Calculations on Re2O5(SO4)2 (space group Pba2) with r2SCAN+rVV10 and r2SCAN yield an elastic tensor component C11 of 36.7 GPa, an elastic tensor component C12 of 16.4 GPa, an elastic tensor component C13 of 12.0 GPa, an elastic tensor component C22 of 74.2 GPa, an elastic tensor component C23 of 14.2 GPa and an elastic tensor component C33 of 25.2 GPa.
With r2SCAN+rVV10 and r2SCAN, we obtain for hexagonal lithium iodide an elastic tensor component C11 of 24.5 GPa, an elastic tensor component C12 of 14.2 GPa, an elastic tensor component C13 of 12.4 GPa, an elastic tensor component C33 of 27.1 GPa and an elastic tensor component C44 of 4.8 GPa.
Calculations on ZrPdSn (space group F4̄3m) with r²SCAN yield an elastic tensor component C11 of 199 GPa, an elastic tensor component C12 of 94.5 GPa and an elastic tensor component C44 of 69.2 GPa.
With r2SCAN+U and HSE06, we obtain for Ca₂MnVO₇ (space group Cm) an elastic tensor component C46 of 18.5 GPa.
With r²SCAN, we obtain for Na₅Dy₄Si₄O₁₆F (space group I4̄) an elastic tensor component C16 of -7.0 GPa.
With r²SCAN, we obtain for SrAg₂TiS₄ (space group I222) an elastic tensor component C11 of 85.5 GPa, an elastic tensor component C12 of 40.7 GPa, an elastic tensor component C13 of 37.9 GPa, an elastic tensor component C22 of 56.8 GPa, an elastic tensor component C23 of 33.7 GPa and an elastic tensor component C33 of 61.7 GPa.
Calculations on BaTmFe₄O₇ (space group P2₁) with r2SCAN+U and HSE06 yield an elastic tensor component C46 of -2.8 GPa.
Calculations on EuCOB (space group Cm) with r2SCAN and HSE06 yield an elastic tensor component C46 of 3.8 GPa.
Calculations on CdGa₄P₄S (space group R3m) with r²SCAN yield an elastic tensor component C11 of 151 GPa, an elastic tensor component C12 of 47.3 GPa, an elastic tensor component C13 of 41.2 GPa, an elastic tensor component C33 of 173 GPa, an elastic tensor component C44 of 38.3 GPa and an elastic tensor component C14 of -12.4 GPa.
With r²SCAN, we obtain for half-Heusler LuNiBi an elastic tensor component C11 of 186 GPa, an elastic tensor component C12 of 47.4 GPa and an elastic tensor component C44 of 52.4 GPa.
Calculations on SnGe3Se4 (space group Pm) with r2SCAN+rVV10 and r2SCAN yield an elastic tensor component C11 of 36.6 GPa, an elastic tensor component C12 of 33.9 GPa, an elastic tensor component C13 of 11.8 GPa, an elastic tensor component C22 of 86.2 GPa, an elastic tensor component C23 of 11.5 GPa and an elastic tensor component C33 of 50.3 GPa.
Calculations on FeTa₂S₆ (space group Cm) with r2SCAN+rVV10 and r2SCAN yield an elastic tensor component C46 of 2.4 GPa.
Calculations on Ga3Al2P3S3 (space group Pmm2) with r²SCAN yield an elastic tensor component C44 of 35.7 GPa, an elastic tensor component C55 of 51.3 GPa and an elastic tensor component C66 of 17.1 GPa.
With r²SCAN, we obtain for LaYCu₂O₂Se₂ (space group P4mm) an elastic tensor component C11 of 178 GPa, an elastic tensor component C12 of 48.5 GPa, an elastic tensor component C13 of 58.4 GPa, an elastic tensor component C33 of 107 GPa, an elastic tensor component C44 of 18.3 GPa and an elastic tensor component C66 of 45.5 GPa.
Calculations on Cr₂VS₄ (space group Cm) with r2SCAN and HSE06 yield an elastic tensor component C11 of 142 GPa, an elastic tensor component C12 of 44.4 GPa, an elastic tensor component C13 of 41.3 GPa, an elastic tensor component C22 of 154 GPa, an elastic tensor component C23 of 56.0 GPa and an elastic tensor component C33 of 161 GPa.
Calculations on HgZnS2 (space group Pmn21) with r²SCAN yield an elastic tensor component C11 of 97.6 GPa, an elastic tensor component C12 of 37.0 GPa, an elastic tensor component C13 of 55.7 GPa, an elastic tensor component C22 of 114 GPa, an elastic tensor component C23 of 60.2 GPa and an elastic tensor component C33 of 85.9 GPa.